Simulation summary

CrMnV2O7 (No. 5) by r2SCAN meta-GGA => magnetic moment 0.82 Bohr magnetons per atom
manganese thiophosphate (MnPS3) (No. 12), +2.4% (001) biaxial strain, out-of-plane dimension fixed by TASK => magnetic moment 0.00 Bohr magnetons per atom
CdFeO2 (No. 123), P = 4.5 GPa by LAK => magnetic moment 0.94 Bohr magnetons per atom
chromium trifluoride (CrF3) (No. 167), under biaxial strain of +3.6% in the (0001) plane by r2SCAN meta-GGA => magnetic moment 0.75 Bohr magnetons per atom
MoZrTaSe6, nanosheet by DFT (PBE) => magnetic moment 0.10 Bohr magnetons per atom
iron thiogallate (FeGa2S4), nanosheet, ε_biax = +2.25% in plane by DFT (PBE) => magnetic moment 0.56 Bohr magnetons per atom
ZnMn3O7 (No. 148), +2% (0001) biaxial strain, out-of-plane dimension fixed by DFT (PBEsol) => magnetic moment 0.82 Bohr magnetons per atom
Bi2FeAlO6 (P4/mmm) by r2SCAN meta-GGA (remark: doubtful) => magnetic moment 0.47 Bohr magnetons per atom
Co (Fmmm) by LDA (VWN) (remark: not the ground state) => magnetic moment 0.00 Bohr magnetons per atom; vs lab value: Co (P63/mmc): saturation moment per atom = 1.74 μB (0 K)
FeI3O9 (No. 173), uniaxially strained by +2.4% along [0001] by optB88-vdW (remark: not the ground state; doubtful) => magnetic moment 0.38 Bohr magnetons per atom
CoAl (C2/m), +2% biaxial strain in the (010) plane, other dimensions held by DFT (PBE) => magnetic moment 0.16 Bohr magnetons per atom
chromium mononitride (CrN) (No. 139), uniaxially strained by +1% along [001] by revPBE => magnetic moment 0.00 Bohr magnetons per atom
CoAuCuIn (F-43m), -2.4% biaxial strain in the (110) plane by DFT (PBE) => magnetic moment 0.11 Bohr magnetons per atom
Gd14Pb3P12 (No. 146) by PBE+U => magnetic moment 3.61 Bohr magnetons per atom
Ruddlesden–Popper Ca3Mn2O7 (No. 36), uniaxially strained by +3% along [001] by r2SCAN meta-GGA => magnetic moment 0.50 Bohr magnetons per atom
Sc2PtNi2Si2 (Pbam) by DFT (PBE) => magnetic moment 0.00 Bohr magnetons per atom